We ran r2SCAN on Pt4Y2Ge3Sb (P-4m2) and found that its imaginary part of the dielectric constant due to interband transitions at 3 eV is 12 and its imaginary part of the dielectric constant due to interband transitions at 5 eV is 9.5.
When CuRh2Sc4 (R-3m) is calculated with r2SCAN, the imaginary part of the dielectric constant due to interband transitions at 0.5 eV is 38, the imaginary part of the dielectric constant due to interband transitions at 0.75 eV is 34, the imaginary part of the dielectric constant due to interband transitions at 1 eV is 24, the imaginary part of the dielectric constant due to interband transitions at 1.25 eV is 25, the imaginary part of the dielectric constant due to interband transitions at 1.5 eV is 21 and the imaginary part of the dielectric constant due to interband transitions at 2 eV is 12.
When Tl2SnTeSe (P21/m) is calculated with r²SCAN+rVV10, the imaginary part of the dielectric constant due to interband transitions at 0.5 eV is 0.69, the imaginary part of the dielectric constant due to interband transitions at 0.75 eV is 1.7, the imaginary part of the dielectric constant due to interband transitions at 1 eV is 2.0, the imaginary part of the dielectric constant due to interband transitions at 1.25 eV is 2.4, the imaginary part of the dielectric constant due to interband transitions at 1.5 eV is 3.7 and the imaginary part of the dielectric constant due to interband transitions at 2 eV is 12.
We ran r2SCAN on Al4ScY5 (P4/mmm) and found that its imaginary part of the dielectric constant due to interband transitions at 3 eV is 15 and its imaginary part of the dielectric constant due to interband transitions at 5 eV is 4.2.
We ran r2SCAN on In2Pd3Sb (Cmcm) and found that its imaginary part of the dielectric constant due to interband transitions at 0.5 eV is 99, its imaginary part of the dielectric constant due to interband transitions at 0.75 eV is 61, its imaginary part of the dielectric constant due to interband transitions at 1 eV is 39, its imaginary part of the dielectric constant due to interband transitions at 1.25 eV is 20, its imaginary part of the dielectric constant due to interband transitions at 1.5 eV is 13 and its imaginary part of the dielectric constant due to interband transitions at 2 eV is 11.
We ran r2SCAN on Y3Ag3Zn2 (P-62m) and found that its imaginary part of the dielectric constant due to interband transitions at 0.5 eV is 85, its imaginary part of the dielectric constant due to interband transitions at 0.75 eV is 47, its imaginary part of the dielectric constant due to interband transitions at 1 eV is 32, its imaginary part of the dielectric constant due to interband transitions at 1.25 eV is 24, its imaginary part of the dielectric constant due to interband transitions at 1.5 eV is 12 and its imaginary part of the dielectric constant due to interband transitions at 2 eV is 17.
We ran r2SCAN on RuPdBaO6 (P312) and found that its imaginary part of the dielectric constant due to interband transitions at 3 eV is 4.8 and its imaginary part of the dielectric constant due to interband transitions at 5 eV is 2.9.
We ran r2SCAN on Ag2Au9Sn (P4/mmm) and found that its imaginary part of the dielectric constant due to interband transitions at 3 eV is 7.9 and its imaginary part of the dielectric constant due to interband transitions at 5 eV is 4.8.